At the r²SCAN+D3(BJ)-ATM level, the (11-20) surface of KClF2 (R-3m) (8.6 Å film) shows a surface energy σ of 0.23 J/m2.

At the AM05 level, a V(Ga) (q = 0) center in tetragonal GaZn2Pd4Mg (P4/mmm, no. 123) (32-atom supercell, elemental reference states) (remark: doubtful: it includes the strain energy of another functional's geometry) shows a formation energy E_f of 1.93 eV.

According to PET-OMat-S (machine-learned potential), tetragonal Al2Cu4Y (I4/mmm, no. 139) has a heat of formation of -0.35 eV/atom.

At the GAM level, a S(P) center in trigonal AlGa3PAs3 (P3m1, no. 156) (1 out of 4) (remark: doubtful) shows a net spin magnetic moment per cell of 0.379 Bohr magnetons and a highest spin moment of any atom of 0.032 Bohr magnetons.

According to r²SCANh, Te substituting for S (next to 1 S) in BaPd2S4 (P21/m) (1 in 32) has a theoretical max. energy gap near EF of 1.657 eV and a theoretical energy of the lowest unoccupied state relative to the highest occupied state of 1.657 eV.

At the HISS level, a (110)-oriented surface of tetragonal MnO2 (I4/m, no. 87) (t_film = 20.6 Å) (remark: not the ground state) shows an electron affinity (EA) of 6.96 eV. In the lab, MnO2 (β, P42/mnm) shows an electron affinity of 5.29 eV (pyrolytic, high vacuum after heat treatment).

According to DFT-PBEsol, a (0001) thin film of Ca (roughly 13 angstroms thick) has a DOS within ~0.2 eV of EF of 1.463 states/eV per atom.

According to hybrid DFT (HSE06), tetragonal CuCaAs (I41md, no. 109) has a DOS within ~0.4 eV of EF of 0.130 states/eV per atom.

At the vdW-DF level, a (001) thin film of WNb2 (approx. thickness 10 Å, Ta instead of the outermost Nb) shows a work function Φ of 3.27 eV.

According to r²SCAN+rVV10, monoclinic W3TaS3Se5 (Cm, no. 8) has a cell length a of 26.16 Å, a b-axis lattice constant of 3.292 Å and a cell parameter along the c axis of 5.701 Å.

According to DFT-PBEsol, a V(Sb) (q = 0) center in orthorhombic ordered InAs0.5Sb0.5 (Pmc21, no. 26) (32-atom supercell, elemental reference states) (remark: doubtful) has a formation energy E_f of 2.09 eV.

At the DFT-PBEsol level, a V(O) (q = 0) center (site 7 of 9) in monoclinic Nb2TaK3O9 (Pm, no. 6) (supercell size: 30 atoms) (remark: doubtful: the moment doesn't fit the electron count, so bands are partly filled on this k-mesh) shows a net spin magnetic moment per cell of 0.511 Bohr magnetons and a highest spin moment of any atom of 0.070 Bohr magnetons.

At the DFT (r2SCAN) level, Fe substituting for Mo in Ti3MoRuCo (P4mm) (1 in 4) shows a DOS within ~0.4 eV of EF of 0.643 states/eV per atom.

According to DFT-PBEsol, trigonal Al2CuNi3Hf2 (P3m1, no. 156) has a DOS within ~0.2 eV of EF of 0.453 states/eV per atom, a Hill shear modulus of 81.58 GPa, a Hill-averaged Young's modulus of 209.8 GPa, a second-order elastic constant C11 of 283.2 GPa, a second-order elastic constant C12 of 112.3 GPa and a second-order elastic constant C13 of 99.66 GPa.

According to DFT-PBEsol, HfZrN2O (I4mm) (remark: doubtful) has a hole effective mass (harmonic mean over directions) of 0.581 m_e.

According to hybrid DFT (HSE06), a (10-10)-oriented surface of trigonal ZnCaO2 (P3121, no. 152) (t_film = 15.7 Å) has a theoretical Eg^dir of 3.727 eV.

At the PBEsol+SOC level, a Re(Pt) center in 1T-PtSe2 (1 out of 9) shows a DOS within ~0.4 eV of EF of 0.335 states/eV per atom, a net spin magnetic moment per cell of 1.849 Bohr magnetons, a highest spin moment of any atom of 1.242 Bohr magnetons and a max. abs. orbital moment on a single atom of 0.116 Bohr magnetons.

At the hybrid DFT (HSE06) level, orthorhombic B3N2P (C222, no. 21) shows a theoretical max. energy gap near EF of 2.308 eV and a theoretical energy of the lowest unoccupied state relative to the highest occupied state of 2.308 eV.

According to DFT-PBEsol, CsRbIn2As2O (Cm) has a B0 of 27 GPa.

At the hybrid DFT (HSE06) level, the (110) surface of MoNiCu2 (P4mm) (7.3 Å film) shows a DOS within ~0.2 eV of EF of 0.477 states/eV per atom.

According to DFT (r2SCAN), TaWGe (P-62m) has a mean atomic volume of 16.0 Å³/atom.

According to DFT (r2SCAN), a neutral Zr vacancy in ZrTi3C2 (P-3m1) (36-atom cell) (remark: doubtful: the average over energy may be far from the value at the Fermi level itself, and can even change the other way) has a DOS within ~0.4 eV of EF of 0.796 states/eV per atom.

According to PET-OMAD-S (machine-learned potential), tetragonal Rh3BSn (I4/mcm, no. 140) has a heat of formation of -0.46 eV/atom.

At the DFT (r2SCAN) level, the (110) surface of Zr6C3O2 (C2/m) (9.4 Å film) shows an average distance from each atom to its closest neighbor of 2.203 Å, a film thickness (nucleus to nucleus) of 8.358 Å and a minimum atomic pair distance r_min of 2.111 Å.

At the hybrid DFT (HSE06) level, a V(N) (q = 0) center (4-fold site) in orthorhombic TaCa5N4F2 (Amm2, no. 38) (supercell size: 36 atoms) shows a DOS within ~0.4 eV of EF of 0.072 states/eV per atom.

At the DFT-PBEsol level, a (100)-oriented surface of orthorhombic Ni5V (Cmmm, no. 65) (t_film = 5.2 Å) shows a DOS within ~0.2 eV of EF of 1.287 states/eV per atom.

According to vdW-DF-cx, an Au(Pd) center (site 3 of 3) in tetragonal Sn3Pd4Sr2As (P-4m2, no. 115) (1 out of 16) (remark: doubtful: it includes the strain energy of another functional's geometry) has a substitution energy E_sub of 0.45 eV.

According to DFT (r2SCAN), a (001) film of BaAuGa2 (about 14 Å thick (on the ordered crystal's own axes), with Cd for the outermost Ga) has a work function Φ of 3.52 eV.

According to r²SCAN+SOC, a neutral W vacancy (next to 2 Mo and 6 W) in W8Mo (I4/mmm) (27-atom cell) has a DOS within ~0.4 eV of EF of 0.491 states/eV per atom.

At the DFT-PBEsol level, a (10-10)-oriented surface of hexagonal Ga3Co2RhZr3 (P-62m, no. 189) (t_film = 12.0 Å) shows a surface energy σ of 2.28 J/m2.

At the GFN1-xTB (tight binding) level, a Se(S) center in a sheet of NbS2 (1 out of 24) shows a DOS within ~0.4 eV of EF of 0.675 states/eV per atom.

According to r²SCAN+rVV10, a (110)-oriented surface of orthorhombic ZrPbF6 (Cmme, no. 67) (t_film = 12.5 Å) has an ionisation energy of 8.76 eV.